DFT results

Q: What does r2SCAN + T-matrix and Boltzmann transport give for In at the C position in 4H-SiC (polytype 4H, site C_h, q = -1, N_def = 1E20 cm^-3, carrier scattering excluded, direction-averaged) (remark: this method missed its lab check on dopants that give free carriers; the defect's scattering is probably a little low)?
A: The lattice thermal conductivity κL at room temperature including only the force-constant perturbation of the defect is 238 W/(m K).